First-principles data

Q: What does PBEsol give for half-Heusler NbIrGe?
A: The energy of formation is -0.6 eV/atom.

Q: What does MS0 give for MgWCo4Ga2 in P4/mmm?
A: The net moment is 0.4 μB/atom.

Task: estimate the r2SCAN result for VRh3 in P63/mmc.
Answer: energy of formation -0.4 eV/atom

Q: What does r2SCAN give for Rb2LaBiS4 in P2/m?
A: The energy of formation is -1.6 eV/atom.

Q: What does PBEsol give for TiNb2TaC4 in P2/m?
A: The volume is 11 Å³/atom.

Q: What does HSE06+D3 give for C5FeO5 in C2/c?
A: The theoretical band gap is 4.9 eV.

Q: What does HSE06 give for Al3PBi2 in P4/mmm?
A: The volume is 22 Å³/atom.

Task: estimate the vdW-DF2 result for Rb4TlH5 in R-3m (remark: doubtful: it includes the strain energy of another functional's geometry).
Answer: energy of formation -0.2 eV/atom